Calculated properties

Compound & Symmetry & Case & Theory & Remark & E$_{form}$ [eV] \\
\hline
Cu5 Pt1 & Cmmm, #65 & neutral platinum-on-copper antisite (Pt$_{\mathrm{Cu}}$) (site 3 of 3), 36-atom cell, Pt-rich growth conditions & PET-OMat-S (machine-learned potential) & - & -0.33 \\
Mo4 S1 Se4 Te3 & P3m1, #156 & neutral selenium-on-tellurium antisite (Se$_{\mathrm{Te}}$) (site 1 of 3), vs. pure elements, 48 atoms/cell & LDA & doubtful: it includes the strain energy of another functional's geometry & -0.79 \\
Nb1 O4 Sb1 & Pna2$_1$, #33 & neutral native niobium interstitial (Nb$_{\mathrm{i}}$), vs. pure elements, 48 atoms/cell & PET-OMat-S (machine-learned potential) & - & 1.02 \\
O6 Sc3 Y1 & R3, #146 & neutral yttrium-on-scandium antisite (Y$_{\mathrm{Sc}}$) (site 3 of 3), vs. pure elements, 40 atoms/cell & LDA & doubtful: it includes the strain energy of another functional's geometry & 0.30 \\
Ge1 Mg2 O6 Ti1 & R3, #146 & neutral magnesium-on-titanium antisite (Mg$_{\mathrm{Ti}}$), vs. pure elements, 40 atoms/cell & r²SCAN & doubtful: it includes the strain energy of another functional's geometry & 7.00 \\
C3 Ta1 Zr2 & P$\bar{3}$m1, #164 & neutral carbon vacancy (V$_{\mathrm{C}}$) (next to 3 Ta and 3 Zr), vs. pure elements, 24 atoms/cell & r²SCAN & - & 1.43 \\
B2 Te5 & I4/m, #87 & neutral boron vacancy (V$_{\mathrm{B}}$), 28-atom cell, Te-rich growth conditions & SCAN & doubtful: it includes the strain energy of another functional's geometry & 1.38 \\
SnSi11 & P-4m2 & neutral Sn-on-Si antisite (site 1 of 6), 24-atom cell, Sn-rich & PW91 & doubtful: it includes the strain energy of another functional's geometry & 0.89 \\
KZn4As3 & P4/mmm & neutral Zn-on-As antisite (8-fold site), 32-atom cell, from the pure elements & PBEsol & - & 0.79 \\
In2GaAs3 & P3m1 & neutral H interstitial, 24-atom cell, from the pure elements & LDA & doubtful: it includes the strain energy of another functional's geometry & 0.78 \\
Ge3 La1 Rh1 & Fmm2, #42 & neutral germanium vacancy (V$_{\mathrm{Ge}}$) (5-fold site), +1.2% biaxial strain in the (110) plane of the ordered structure, 25-atom supercell, referenced to the pure elements & PBEsol & - & 1.98 \\
Ga1 Ge2 Sb1 Te5 & P3m1, #156 & neutral germanium-on-antimony antisite (Ge$_{\mathrm{Sb}}$), vs. pure elements, 36 atoms/cell & PET-MAD-S 1.6 (machine-learned potential) & doubtful: it includes the strain energy of another functional's geometry & 0.13 \\
Al1 In3 N3 P1 & Pm, #6 & neutral phosphorus-on-indium antisite (P$_{\mathrm{In}}$) (site 2 of 3), vs. pure elements, 32 atoms/cell & LDA & doubtful: it includes the strain energy of another functional's geometry & -0.68 \\
O25 P6 Si5 & R$\bar{3}$, #148 & neutral oxygen vacancy (V$_{\mathrm{O}}$) (site 3 of 5), vs. pure elements, 36 atoms/cell & PW91 & doubtful: it includes the strain energy of another functional's geometry & 4.99 \\
CrFeO3 & R32 & neutral Fe vacancy, 40-atom cell, from the pure elements & PBEsol & - & 2.11 \\
ordered Hf$_{0.6}$Zr$_{0.4}$Se$_2$ & P$\bar{3}$m1, #164 & neutral hydrogen interstitial (H$_{\mathrm{i}}$), vs. pure elements, 45 atoms/cell & LDA & doubtful: it includes the strain energy of another functional's geometry & 0.68 \\
Al3 As2 Sb1 & P3m1, #156 & neutral native aluminum interstitial (Al$_{\mathrm{i}}$), vs. pure elements, 48 atoms/cell & MACE-MPA-0 (machine-learned potential) & - & 1.57 \\
B1 W1 & C2/c, #15 & neutral boron vacancy (V$_{\mathrm{B}}$), 32-atom cell, W-rich growth conditions & r2SCAN+rVV10 & doubtful: it includes the strain energy of another functional's geometry & -0.27 \\
Pb6S5Se & P-3m1 & neutral Se-on-S antisite (site 2 of 3), 36-atom cell, from the pure elements & r²SCAN & doubtful: it includes the strain energy of another functional's geometry & 0.10 \\
Cd3 Mg1 O6 Zn2 & P3m1, #156 & neutral oxygen vacancy (V$_{\mathrm{O}}$) (site 5 of 6), vs. pure elements, 36 atoms/cell & r²SCAN & - & 2.16 \\
C2 Ta1 Zr1 & P4/mmm, #123 & neutral zirconium vacancy (V$_{\mathrm{Zr}}$), vs. pure elements, 32 atoms/cell & PET-OMat-S (machine-learned potential) & - & 6.26 \\
ScAlN2 & Cmmm & neutral N vacancy (next to 2 Al and 4 Sc), under +1.6% of biaxial strain in the (110) plane ({100} on the underlying cubic axes), 32-atom cell, from the pure elements & r2SCAN+rVV10 & doubtful: it includes the strain energy of another functional's geometry & 4.37 \\
C1 Ga2 O1 & P3m1, #156 & neutral carbon vacancy (V$_{\mathrm{C}}$), vs. pure elements, 36 atoms/cell & MS2 & doubtful: it includes the strain energy of another functional's geometry & -0.48 \\
Al1 Ga1 In4 N6 & P3m1, #156 & neutral indium vacancy (V$_{\mathrm{In}}$) (site 3 of 4), vs. pure elements, 36 atoms/cell & WC & doubtful: it includes the strain energy of another functional's geometry & 6.22 \\
orthorhombic MgSiN2 & Pna21 & neutral Mg interstitial, 32-atom cell, from the pure elements & PBEsol & - & 7.26 \\
LaYAl2O6 & R32 & neutral La-on-Y antisite, 40-atom cell, from the pure elements & optB88-vdW & doubtful: it includes the strain energy of another functional's geometry & 0.31 \\
Mo1 Nb1 S2 Se2 & P$\bar{6}$m2, #187 & neutral molybdenum vacancy (V$_{\mathrm{Mo}}$), vs. pure elements, 24 atoms/cell & LAK & doubtful: it includes the strain energy of another functional's geometry & 5.29 \\
ilmenite LiNbO$_3$ & - & neutral niobium vacancy (V$_{\mathrm{Nb}}$), vs. pure elements, 40 atoms/cell & PET-OMat-S (machine-learned potential) & - & 15.18 \\
Al2 Ga2 Pt1 Zn1 & R3m, #160 & neutral platinum-on-zinc antisite (Pt$_{\mathrm{Zn}}$), vs. pure elements, 24 atoms/cell & MACE-MPA-0 (machine-learned potential) & - & -2.36 \\
GeSi2N4 & Pm & neutral Ge vacancy (site 2 of 2), 28-atom cell, from the pure elements & PBE & - & 8.70 \\
Ru2 Ta1 Ti1 & P4/mmm, #123 & neutral tantalum vacancy (V$_{\mathrm{Ta}}$), vs. pure elements, 32 atoms/cell & PBEsol & - & 1.30 \\
YNiAl & P-62m & neutral Ni-on-Al antisite, 27-atom cell, from the pure elements & MACE-MPA-0 (machine-learned potential) & - & 0.89 \\